Computed values

compound & space group & method & remark & result \\
\hline
SnCoCuAu & #40 & PET-OMat-S (machine-learned potential) & - & G$_H$ 27.66 GPa; Hill Young's modulus E$_H$ 76.33 GPa; ν$_{VRH}$ 0.380; isotropic aggregate V$_P$ 3.477 km/s; speed of sound (shear waves, polycrystal) 1.532 km/s; elastic-constant Debye temperature T$_D$ 206.8 K \\
Ti$_7$Ag & #225 & MACE-MPA-0 (machine-learned potential) & - & G$_H$ 23.97 GPa; Hill Young's modulus E$_H$ 67.27 GPa; stiffness matrix element C11 121.5 GPa; stiffness matrix element C12 113.0 GPa; stiffness matrix element C44 60.90 GPa; ν$_{VRH}$ 0.403 \\
Mo4AuGeC2 & P-6m2 & MACE-MPA-0 (machine-learned potential) & - & G$_H$ 68.34 GPa; Hill Young's modulus E$_H$ 182.7 GPa; stiffness matrix element C11 275.0 GPa; stiffness matrix element C12 130.2 GPa; stiffness matrix element C13 153.1 GPa; stiffness matrix element C33 257.8 GPa \\
Zn$_2$BaSi & #59 & PET-OMat-S (machine-learned potential) & - & G$_H$ 28.33 GPa; Hill Young's modulus E$_H$ 69.82 GPa; relative energy E$_{rel}$ (reference: R3m structure) 1.86 meV per atom; ν$_{VRH}$ 0.232; isotropic aggregate V$_P$ 3.904 km/s; speed of sound (shear waves, polycrystal) 2.305 km/s \\
Ga$_2$NP & #31 & PET-OMAD-S (machine-learned potential) & - & G$_H$ 57.70 GPa; Hill Young's modulus E$_H$ 148.0 GPa; ν$_{VRH}$ 0.282; Vickers hardness predicted by an empirical model 8.712 GPa; isotropic aggregate V$_P$ 6.154 km/s; speed of sound (shear waves, polycrystal) 3.388 km/s \\
CdAl2Te4 & P-42m & r2SCAN meta-GGA & - & G$_H$ 17.42 GPa; Hill Young's modulus E$_H$ 44.66 GPa; stiffness matrix element C11 51.78 GPa; stiffness matrix element C12 35.00 GPa; stiffness matrix element C13 22.77 GPa \\
lanthanum orthovanadate & #88 & r2SCAN meta-GGA & - & G$_H$ 48.00 GPa; Hill Young's modulus E$_H$ 128.8 GPa; stiffness matrix element C11 201.7 GPa; stiffness matrix element C12 116.0 GPa; stiffness matrix element C13 99.25 GPa \\
MnRuIrMgC & #47 & MACE-MPA-0 (machine-learned potential) & not the ground state & G$_H$ 91.18 GPa; Hill Young's modulus E$_H$ 235.6 GPa; ν$_{VRH}$ 0.292; isotropic aggregate V$_P$ 5.637 km/s; speed of sound (shear waves, polycrystal) 3.056 km/s; elastic-constant Debye temperature T$_D$ 430.9 K \\